Simulation summary

adsorbate-free Cu(100), surface Cu atom (bonded to 8 Cu, and to F of the adsorbate; 0.1 Å above the adsorbate-free surface's top heavy atom; one of 4 alike) beside reacted NF3 (split into FN (on Cu) and 2 × F (on Cu)), coverage 0.99 per nm² by RPBE ΔSCF on r2SCAN+rVV10 geometries (remark: its lab check passed, but had no case like this; other products may be lower) -> binding energy of the Cu 2p3/2 photoemission line (zero at the Fermi level, calibrated using one measured line) 932.16 eV, Cu 2p3/2 relative binding energy (substrate line set to zero) -0.65 eV